According to TASK, Sc4Pt3Ga [R-3m, No. 166] has an average DOS within approximately ±0.2 eV of the Fermi level of 0.455 states/eV per atom.
According to DFT-HSE06, the Ru4Ir4Ni (001) surface [I4/mmm, No. 139] (3.8 Å film) has an average DOS within approximately ±0.2 eV of the Fermi level of 1.213 states/eV per atom.
According to HSEsol, the Au2InSn (100) surface [Pmmn, No. 59] (4.2 Å film) has an average DOS within approximately ±0.2 eV of the Fermi level of 0.400 states/eV per atom.
According to HSEsol, the Ti4Ga5Sn (110) surface [P4/m, No. 83] (13.4 Å film) has an average DOS within approximately ±0.2 eV of the Fermi level of 0.486 states/eV per atom.
At the DFT-r2SCAN level, the (010) surface of MnB4 [Pnnm] (13.3 Å film) shows an average DOS within approximately ±0.2 eV of the Fermi level of 0.112 states/eV per atom, a spin polarisation in the vicinity of the Fermi level of 1.82 % and a highest spin moment of any atom of 1.837 μ_B.
At the DFT-r2SCAN level, Ti2V2C3N [R-3m, No. 166] shows an average DOS within approximately ±0.2 eV of the Fermi level of 0.440 states/eV per atom.
At the r2SCAN+rVV10 level, the (100) surface of NiZrGeAs [P4/nmm] (7.4 Å film) shows an average DOS within approximately ±0.2 eV of the Fermi level of 0.758 states/eV per atom.
At the TASK level, the TiTa2 (110) surface [I4/mmm, No. 139] (11.6 Å film) shows an average DOS within approximately ±0.2 eV of the Fermi level of 1.406 states/eV per atom.
According to DFT-PBEsol, the Au5Cu6Zn (001) surface [Immm, No. 71] (5.9 Å film) (remark: doubtful) has an average DOS within approximately ±0.2 eV of the Fermi level of 0.390 states/eV per atom.
According to DFT-PBEsol, a thin (001)-oriented layer of MnGaSn (about 12 Å thick, with In for the outermost Sn) has an average DOS within approximately ±0.2 eV of the Fermi level of 0.761 states/eV per atom, a spin polarisation in the vicinity of the Fermi level of 12.33 % and a highest spin moment of any atom of 2.557 μ_B.
According to HISS, the (001) surface of Ir2Ni [Pnma] (7.9 Å film) has an average DOS within approximately ±0.2 eV of the Fermi level of 0.838 states/eV per atom.
According to DFT-r2SCAN, a (110) film of Ir4Rh4Ni (about 11 Å thick (on the ordered crystal's own axes), with Pd for the outermost Ir) has an average DOS within approximately ±0.2 eV of the Fermi level of 1.327 states/eV per atom.
According to DFT-r2SCAN, the TaNb2Mo3 (101) surface [P4/mmm, No. 123] (6.1 Å film) has an average DOS within approximately ±0.2 eV of the Fermi level of 0.871 states/eV per atom.
According to HSEsol, the (110) surface of HfNb2Mo8 [C2/m] (9.3 Å film) has an average DOS within approximately ±0.2 eV of the Fermi level of 0.698 states/eV per atom.
At the DFT-r2SCAN level, a thin (110)-oriented layer of PtAu3 (about 8 Å thick ({100} on the underlying cubic axes), with Ag for the outermost Au) shows an average DOS within approximately ±0.2 eV of the Fermi level of 0.375 states/eV per atom.
At the DFT-HSE06 level, the MgNi (10-10) surface [P63/mmc, No. 194] (4.3 Å film) shows an average DOS within approximately ±0.2 eV of the Fermi level of 0.304 states/eV per atom.
At the DFT (LDA) level, the WCoGe (10-10) surface [P-62m, No. 189] (20.7 Å film) shows an average DOS within approximately ±0.2 eV of the Fermi level of 1.261 states/eV per atom, a spin polarisation in the vicinity of the Fermi level of -17.74 % and a highest spin moment of any atom of 1.120 μ_B.
At the DFT-HSE06 level, the CoNi5 (010) surface [Cmmm, No. 65] (10.4 Å film) (remark: doubtful: the run may have ended in a false, metastable or unconverged electronic or spin state) shows an average DOS within approximately ±0.2 eV of the Fermi level of 0.309 states/eV per atom, a spin polarisation in the vicinity of the Fermi level of -5.43 % and a highest spin moment of any atom of 2.146 μ_B.
According to HISS, Ta6Mo [R-3, No. 148] has an average DOS within approximately ±0.2 eV of the Fermi level of 0.847 states/eV per atom.
According to HSE03, the Sc4RhAu2Ag (11-20) surface [R-3m, No. 166] (4.7 Å film) has an average DOS within approximately ±0.2 eV of the Fermi level of 0.720 states/eV per atom.
According to r2SCAN+SOC, the (110) surface of YZn2Ge2 [Cmcm] (7.8 Å film) has an average DOS within approximately ±0.2 eV of the Fermi level of 0.397 states/eV per atom.
According to DFT-r2SCAN, the TaRh2Ni (100) surface [I4/mmm, No. 139] (7.7 Å film) has an average DOS within approximately ±0.2 eV of the Fermi level of 0.850 states/eV per atom.
At the HISS level, a thin (100)-oriented layer of SrCu2As2 (about 11 Å thick (on the ordered crystal's own axes), with Ag for the outermost Cu) shows an average DOS within approximately ±0.2 eV of the Fermi level of 0.247 states/eV per atom.
At the DFT-PBEsol level, the (10-10) surface of ScTi2Zn6 [P6/mmm] (12.7 Å film) shows an average DOS within approximately ±0.2 eV of the Fermi level of 0.992 states/eV per atom.